Compound & Space group & System & Method & Result & measured \\
\hline
SnAuLaS$_{3}$ & No. 63 & - & DFT (r2SCAN) & volumetric mass density 5.786 g/cm^3; mean nearest-neighbour distance 2.539 angstrom; unit-cell edge length a 4.304 angstrom; unit-cell edge length b 14.34 angstrom; c-axis length 10.25 angstrom; average of the 6 shortest interatomic distances from the La site 2.885 angstrom & - \\
TiTe$_{2}$ & No. 186 & - & r2SCAN+D3(BJ) & volumetric mass density 6.102 g/cm^3; mean nearest-neighbour distance 2.762 angstrom; unit-cell edge length a 3.765 angstrom; c-axis length 13.43 angstrom; average of the 6 shortest interatomic distances from the Ti site 2.764 angstrom & TiTe2 (CdI2 type, P-3m1): density = 6.26 g/cm³ (X-ray diffraction) \\
C$_{18}$H$_{12}$N$_{2}$Se$_{2}$ & No. 5 & - & r2SCAN+D3(BJ) & volumetric mass density 1.848 g/cm^3; mean nearest-neighbour distance 1.193 angstrom; unit-cell edge length a 17.76 angstrom; unit-cell edge length b 6.012 angstrom; c-axis length 7.687 angstrom; conventional-cell β 114.9 degrees & - \\
CoPd$_{2}$K$_{2}$S$_{4}$ & No. 69 & spins alternating (100) planes & DFT (PBEsol) & volumetric mass density 3.989 g/cm^3; mean nearest-neighbour distance 2.484 angstrom & - \\
SnAlLiSc & No. 47 & - & DFT (r2SCAN) & volumetric mass density 4.305 g/cm^3; mean nearest-neighbour distance 2.994 angstrom; unit-cell edge length a 4.226 angstrom; unit-cell edge length b 4.242 angstrom; c-axis length 4.252 angstrom; average of the 12 shortest interatomic distances from the Li site 2.998 angstrom & - \\
Sn$_{3}$W$_{2}$S$_{2}$Se$_{8}$ & No. 156 & - & r2SCAN+rVV10 & volumetric mass density 6.693 g/cm^3; mean nearest-neighbour distance 2.606 angstrom; unit-cell edge length a 3.635 angstrom; c-axis length 30.77 angstrom; average of the 6 shortest interatomic distances from the W site 2.563 angstrom & - \\
GaAu$_{3}$ & No. 71 & - & DFT (r2SCAN) & volumetric mass density 15.85 g/cm^3; mean nearest-neighbour distance 2.704 angstrom; unit-cell edge length a 3.621 angstrom; unit-cell edge length b 4.204 angstrom; c-axis length 9.093 angstrom; average of the 8 shortest interatomic distances from the Ga site 2.727 angstrom & - \\
WO$_{2}$ & No. 141 & - & DFT (PBEsol) & volumetric mass density 11.16 g/cm^3; mean nearest-neighbour distance 1.983 angstrom; unit-cell edge length a 3.964 angstrom; c-axis length 8.173 angstrom; shortest W nearest-neighbor distance 1.983 angstrom & WO2 (δ, P21/c): density = 10.82 g/cm³ (theoretical (X-ray) density) \\